FeNb2O6 [C2/m]
functional: DFT (r2SCAN)
formation energy: -2.6 eV per atom

FeNi2Pt4 [#71]
functional: SevenNet-0 (machine-learned potential)
formation energy: -0.1 eV per atom

GaAl3BAs5 [Imm2]
functional: PET-MAD-S 1.6 (machine-learned potential)
formation energy: -0.3 eV per atom

CaZnPb [#186]
functional: DFT (r2SCAN)
formation energy: -0.5 eV per atom